DFT results

At the r²SCAN level, Rh2PtIn3 (Immm) shows a total magnetic moment per atom of 0.00 μB per atom.
At the r²SCAN+U level, Ti9W2O24 (C2/m) shows a total magnetic moment per atom of 0.00 μB per atom.
At the r²SCAN level, BeZn2Si3As6 (C2) shows a total magnetic moment per atom of 0.00 μB per atom.
At the r²SCAN+rVV10 level, cupric telluride (P4/nmm) shows a total magnetic moment per atom of 0.00 μB per atom.
Measurements on FeAlO3 (orthorhombic, Pna21) find a saturation moment per atom of 0.08 μB (powder, approximate, spontaneous magnetization per Fe). At the HSE level, FeAlO3 (R-3) shows a total magnetic moment per atom of 0.00 μB per atom.
At the r²SCAN level, TaIrGe (Pnma) shows a total magnetic moment per atom of 0.00 μB per atom.
At the r²SCAN+rVV10 level, GaHfSe3 (P-3m1) shows a total magnetic moment per atom of 0.00 μB per atom.
According to r²SCAN, GaAl(BO3)2 (Cc) has a total magnetic moment per atom of 0.00 μB per atom.
According to r²SCAN, Ca4GaGe (P4/mmm) has a total magnetic moment per atom of 0.16 μB per atom.
At the GGA-PBEsol level, Mg6B14O26(SO4) (R3) shows a total magnetic moment per atom of 0.00 μB per atom.
According to r²SCAN+rVV10, RbSi2O3(AsO4) (P42/m) has a total magnetic moment per atom of 0.00 μB per atom.
According to r²SCAN+rVV10, Ta2Mo2O11 (R-3m) has a total magnetic moment per atom of 0.00 μB per atom.